When a Ga atom (bonded to 3 O and 1 H; to 4 O without the defect; 1.42 Å from the defect) at an O vacancy holding one H (charge -1; as H on metal; the missing O was bonded to 1 In, 1 Ga and 1 Zn; nearest metals Ga at 1.4 Å, In at 1.8 Å, Zn at 2.2 Å, In at 3.2 Å and Zn at 3.3 Å) in amorphous 4:2:3 indium-gallium-zinc oxide is calculated with r2SCAN (remark: not checked against measurements; a learned potential made the glass; it may ionize in a larger cell; metals trap two of the electrons, and in HSE06 such forms are almost never as stable as charge +1; without the cell's charged background, about 0.2 eV higher per unit of positive charge; with the core hole its sign may differ), the initial-state Ga 1s binding-energy shift (relative to its element's mean in the defect-free film) is 0.23 eV and the initial-state Ga 1s binding-energy shift (relative to the same atom without the defect) is 0.16 eV.

When a Ga atom (bonded to 4 O; 2.69 Å from the defect) at interstitial H (charge -1; as a hydroxyl; nearest metals Zn at 2.6 Å, Ga at 2.7 Å, In at 2.7 Å, Zn at 2.8 Å and Ga at 2.8 Å) in amorphous InGaZnO4 is calculated with r2SCAN (remark: not checked against measurements; a learned potential made the glass; metals trap two of the electrons, and in HSE06 such forms are almost never as stable as charge +1; without the cell's charged background, about 0.2 eV higher per unit of positive charge; with the core hole its sign may differ), the initial-state Ga 1s binding-energy shift (relative to its element's mean in the defect-free film) is 0.12 eV and the initial-state Ga 1s binding-energy shift (relative to the same atom without the defect) is -0.06 eV.

We ran r2SCAN on a Ga atom (bonded to 4 O; 2.32 Å from the defect) at interstitial H (charge +1; as a hydroxyl; nearest metals Ga at 2.3 Å, Ga at 2.5 Å, Ga at 2.6 Å, In at 2.7 Å and In at 3.5 Å) in amorphous 2:2:1 indium-gallium-zinc oxide (remark: not checked against measurements; a learned potential made the glass; includes a lasting rearrangement of the glass; without the cell's charged background, about 0.2 eV higher per unit of positive charge; with the core hole its sign may differ) and found that its initial-state Ga 1s binding-energy shift (relative to its element's mean in the defect-free film) is -0.06 eV and its initial-state Ga 1s binding-energy shift (relative to the same atom without the defect) is 0.14 eV.

When a Ga atom (bonded to 4 O; to 5 O without the defect; 2.22 Å from the defect) at an O vacancy holding two H (charge +2; as one H on metal and a hydroxyl; the missing O was bonded to 3 Ga; nearest metals Ga at 1.8 Å, Ga at 1.9 Å, Ga at 2.2 Å, Ga at 3.4 Å and Ga at 3.7 Å) in amorphous Ga-Zn oxide (Ga:Zn = 5:1) is calculated with r2SCAN (remark: not checked against measurements; a learned potential made the glass; without the cell's charged background, about 0.2 eV higher per unit of positive charge; with the core hole its sign may differ), the initial-state Ga 1s binding-energy shift (relative to its element's mean in the defect-free film) is 0.74 eV and the initial-state Ga 1s binding-energy shift (relative to the same atom without the defect) is 0.22 eV.

We ran r2SCAN on a Ga atom (bonded to 4 O; 2.68 Å from the defect) at interstitial H (charge -1; as a hydroxyl; nearest metals Zn at 2.5 Å, In at 2.6 Å, In at 2.6 Å, Ga at 2.7 Å and Zn at 2.9 Å) in amorphous 5:1:6 indium-gallium-zinc oxide (remark: not checked against measurements; a learned potential made the glass; it may ionize in a larger cell; metals trap two of the electrons, and in HSE06 such forms are almost never as stable as charge +1; without the cell's charged background, about 0.2 eV higher per unit of positive charge; with the core hole its sign may differ) and found that its initial-state Ga 1s binding-energy shift (relative to its element's mean in the defect-free film) is -0.37 eV and its initial-state Ga 1s binding-energy shift (relative to the same atom without the defect) is -0.22 eV.

When a Ga atom (bonded to 4 O; 2.92 Å from the defect) at an O vacancy holding one H (charge +1; as H on metal; the missing O was bonded to 3 Ga; nearest metals Ga at 2.0 Å, Ga at 2.2 Å, Ga at 2.7 Å, Ga at 3.0 Å and Ga at 3.3 Å) in amorphous InGaO_x (In/Ga = 1/5) is calculated with r2SCAN (remark: not checked against measurements; a learned potential made the glass; includes a lasting rearrangement of the glass; without the cell's charged background, about 0.2 eV higher per unit of positive charge; with the core hole its sign may differ), the initial-state Ga 1s binding-energy shift (relative to its element's mean in the defect-free film) is 0.28 eV and the initial-state Ga 1s binding-energy shift (relative to the same atom without the defect) is 0.35 eV.

When a Ga atom (bonded to 5 O; 3.97 Å from the defect) at interstitial H (charge -1; as H on metal; nearest metals In at 1.7 Å, Zn at 1.9 Å, Ga at 2.3 Å, Ga at 2.9 Å and In at 3.3 Å) in amorphous In-Ga-Zn oxide (In:Ga:Zn = 1:3:2) is calculated with r2SCAN (remark: not checked against measurements; a learned potential made the glass; usually not the lowest form at this charge; without the cell's charged background, about 0.2 eV higher per unit of positive charge; with the core hole its sign may differ), the initial-state Ga 1s binding-energy shift (relative to its element's mean in the defect-free film) is 0.01 eV and the initial-state Ga 1s binding-energy shift (relative to the same atom without the defect) is -0.03 eV.

When a Ga atom (bonded to 5 O; 3.11 Å from the defect) at an O vacancy (charge +2; the missing O was bonded to 3 In; nearest metals In at 2.1 Å, In at 2.4 Å, In at 2.5 Å, Ga at 3.1 Å and Zn at 3.5 Å) in amorphous 5:1:3 indium-gallium-zinc oxide is calculated with r2SCAN (remark: not checked against measurements; a learned potential made the glass; without the cell's charged background, about 0.2 eV higher per unit of positive charge; with the core hole its sign may differ), the initial-state Ga 1s binding-energy shift (relative to its element's mean in the defect-free film) is 0.13 eV and the initial-state Ga 1s binding-energy shift (relative to the same atom without the defect) is 0.08 eV.

When a Ga atom (bonded to 5 O; 3.76 Å from the defect) at interstitial H (charge -1; as H on metal; nearest metals Ga at 1.6 Å, In at 1.8 Å, Ga at 3.3 Å, In at 3.3 Å and In at 3.5 Å) in amorphous InGaO_x (In/Ga = 1/1) is calculated with r2SCAN (remark: not checked against measurements; a learned potential made the glass; usually not the lowest form at this charge; includes a lasting rearrangement of the glass; without the cell's charged background, about 0.2 eV higher per unit of positive charge; with the core hole its sign may differ), the initial-state Ga 1s binding-energy shift (relative to its element's mean in the defect-free film) is -0.53 eV and the initial-state Ga 1s binding-energy shift (relative to the same atom without the defect) is -0.13 eV.

We ran r2SCAN on a Ga atom (bonded to 4 O; 3.97 Å from the defect) at an O vacancy (charge +2; the missing O was bonded to 2 In, 1 Ga and 1 Zn; nearest metals Zn at 2.1 Å, In at 2.5 Å, In at 2.5 Å, Ga at 2.7 Å and In at 3.5 Å) in amorphous 3:1:1 indium-gallium-zinc oxide (remark: not checked against measurements; a learned potential made the glass; includes a lasting rearrangement of the glass; without the cell's charged background, about 0.2 eV higher per unit of positive charge; with the core hole its sign may differ) and found that its initial-state Ga 1s binding-energy shift (relative to its element's mean in the defect-free film) is -0.04 eV and its initial-state Ga 1s binding-energy shift (relative to the same atom without the defect) is 0.03 eV.

When a Ga atom (bonded to 4 O; 3.35 Å from the defect) at an O vacancy (charge +2; the missing O was bonded to 1 In and 2 Ga; nearest metals Ga at 2.6 Å, In at 2.7 Å, Ga at 3.1 Å, Ga at 3.3 Å and Zn at 3.4 Å) in amorphous 1:4:1 indium-gallium-zinc oxide is calculated with r2SCAN (remark: not checked against measurements; a learned potential made the glass; includes a lasting rearrangement of the glass; without the cell's charged background, about 0.2 eV higher per unit of positive charge; with the core hole its sign may differ), the initial-state Ga 1s binding-energy shift (relative to its element's mean in the defect-free film) is 0.28 eV and the initial-state Ga 1s binding-energy shift (relative to the same atom without the defect) is -0.02 eV.

We ran r2SCAN on a Ga atom (neighbours O at 1.81, 1.82 and 1.90 Å; H at 1.61 Å; nearest metal Zn at 2.77 Å; 1.61 Å from the defect) at an O vacancy holding one H (charge +1; as H on metal; the missing O was bonded to 1 In, 2 Ga and 1 Zn; nearest metals Ga at 1.8 Å, Ga at 2.1 Å, In at 2.2 Å, Zn at 2.4 Å and Zn at 3.6 Å) in amorphous 1:2:1 indium-gallium-zinc oxide (remark: not checked against measurements; a learned potential made the glass; without the cell's charged background, about 0.2 eV higher per unit of positive charge; with the core hole its sign may differ) and found that its initial-state Ga 1s binding-energy shift (relative to its element's mean in the defect-free film) is 0.26 eV and its initial-state Ga 1s binding-energy shift (relative to the same atom without the defect) is 0.33 eV.

When a Ga atom (neighbours O at 1.82, 1.91, 1.95, 1.95 and 2.25 Å; nearest metal Zn at 2.98 Å) in amorphous In-Ga-Zn oxide (In:Ga:Zn = 2:1:2) (defect-free, quenched sample 2) is calculated with r2SCAN (remark: not checked against measurements; a learned potential made the glass), the initial-state Ga 1s binding-energy shift (relative to its element's mean in the defect-free film) is 0.10 eV.

We ran r2SCAN on a Ga atom (bonded to 4 O; 3.33 Å from the defect) at an O vacancy holding one H (charge -1; as H on metal; the missing O was bonded to 2 Ga and 1 Zn; nearest metals Ga at 1.3 Å, Ga at 2.0 Å, Zn at 2.1 Å, Ga at 3.1 Å and Ga at 3.3 Å) in amorphous GaZnO_x (Ga/Zn = 2/1) (remark: not checked against measurements; a learned potential made the glass; metals trap two of the electrons, and in HSE06 such forms are almost never as stable as charge +1; without the cell's charged background, about 0.2 eV higher per unit of positive charge; with the core hole its sign may differ) and found that its initial-state Ga 1s binding-energy shift (relative to its element's mean in the defect-free film) is -0.20 eV and its initial-state Ga 1s binding-energy shift (relative to the same atom without the defect) is -0.03 eV.

We ran r2SCAN on a Ga atom (bonded to 4 O; 3.61 Å from the defect) at interstitial H (charge -1; as H on metal; nearest metals In at 1.7 Å, In at 3.1 Å, In at 3.3 Å, Ga at 3.6 Å and Zn at 3.7 Å) in amorphous 3:1:2 indium-gallium-zinc oxide (remark: not checked against measurements; a learned potential made the glass; usually not the lowest form at this charge; without the cell's charged background, about 0.2 eV higher per unit of positive charge; with the core hole its sign may differ) and found that its initial-state Ga 1s binding-energy shift (relative to its element's mean in the defect-free film) is 0.07 eV and its initial-state Ga 1s binding-energy shift (relative to the same atom without the defect) is -0.01 eV.

We ran r2SCAN on a Ga atom (bonded to 4 O; 3.87 Å from the defect) at interstitial H (charge -1; as H on metal; nearest metals In at 1.8 Å, Ga at 1.8 Å, Zn at 2.8 Å, Ga at 3.0 Å and In at 3.1 Å) in amorphous In-Ga-Zn oxide (In:Ga:Zn = 2:3:1) (remark: not checked against measurements; a learned potential made the glass; usually not the lowest form at this charge; without the cell's charged background, about 0.2 eV higher per unit of positive charge; with the core hole its sign may differ) and found that its initial-state Ga 1s binding-energy shift (relative to its element's mean in the defect-free film) is 0.25 eV and its initial-state Ga 1s binding-energy shift (relative to the same atom without the defect) is -0.01 eV.

We ran r2SCAN on a Ga atom (bonded to 4 O; 3.12 Å from the defect) at interstitial H (charge +1; as a hydroxyl; nearest metals Ga at 2.4 Å, Zn at 2.5 Å, Zn at 2.5 Å, Zn at 2.6 Å and Zn at 2.8 Å) in amorphous Ga-Zn oxide (Ga:Zn = 1:2) (remark: not checked against measurements; a learned potential made the glass; includes a lasting rearrangement of the glass; without the cell's charged background, about 0.2 eV higher per unit of positive charge; with the core hole its sign may differ) and found that its initial-state Ga 1s binding-energy shift (relative to its element's mean in the defect-free film) is -0.24 eV and its initial-state Ga 1s binding-energy shift (relative to the same atom without the defect) is 0.23 eV.

When a Ga atom (bonded to 4 O; 3.84 Å from the defect) at an O vacancy (charge +2; the missing O was bonded to 4 In; nearest metals In at 2.4 Å, In at 2.6 Å, In at 2.6 Å, In at 2.7 Å and Ga at 3.8 Å) in amorphous In-Ga-Zn oxide (In:Ga:Zn = 3:2:1) is calculated with r2SCAN (remark: not checked against measurements; a learned potential made the glass; without the cell's charged background, about 0.2 eV higher per unit of positive charge; with the core hole its sign may differ), the initial-state Ga 1s binding-energy shift (relative to its element's mean in the defect-free film) is -0.15 eV and the initial-state Ga 1s binding-energy shift (relative to the same atom without the defect) is 0.02 eV.

We ran r2SCAN on a Ga atom (bonded to 5 O; 3.83 Å from the defect) at an O vacancy holding one H (charge -1; as H on metal; the missing O was bonded to 3 Ga; nearest metals Ga at 1.6 Å, Ga at 1.6 Å, Ga at 2.1 Å, Ga at 3.3 Å and Ga at 3.4 Å) in amorphous Ga2O3 (remark: not checked against measurements; a learned potential made the glass; metals trap two of the electrons, and in HSE06 such forms are almost never as stable as charge +1; without the cell's charged background, about 0.2 eV higher per unit of positive charge; with the core hole its sign may differ) and found that its initial-state Ga 1s binding-energy shift (relative to its element's mean in the defect-free film) is -0.10 eV and its initial-state Ga 1s binding-energy shift (relative to the same atom without the defect) is 0.05 eV.

When a Ga atom (bonded to 4 O; 2.85 Å from the defect) at interstitial H (charge -1; as a hydroxyl; nearest metals Ga at 2.4 Å, Ga at 2.5 Å, Zn at 2.5 Å, Ga at 2.7 Å and Ga at 2.9 Å) in amorphous GaZnO_x (Ga/Zn = 1/1) is calculated with r2SCAN (remark: not checked against measurements; a learned potential made the glass; metals trap two of the electrons, and in HSE06 such forms are almost never as stable as charge +1; includes a lasting rearrangement of the glass; without the cell's charged background, about 0.2 eV higher per unit of positive charge; with the core hole its sign may differ), the initial-state Ga 1s binding-energy shift (relative to its element's mean in the defect-free film) is -0.01 eV and the initial-state Ga 1s binding-energy shift (relative to the same atom without the defect) is -0.08 eV.